formula & space group & functional & E_form [eV/atom] \\
\hline
Zn4CdS4Se & I-4, No. 82 & hybrid DFT (HSE06) & -0.9 \\